With r²SCAN+rVV10, we obtain for a surface Mo atom (bonded to 10 Mo, and to Hf of the adsorbate; 0.1 Å below the adsorbate-free surface's top heavy atom) beside intact adsorbed Hf(OEt)4 on adsorbate-free Mo (110) facet (surface coverage 0.65 nm⁻²) a shortest Mo-Mo bond distance of 2.60 Å, a Mo-Mo bond length (max) of 3.27 Å and a Mo(surface)-Hf(adsorbate) bond distance of 2.79 Å.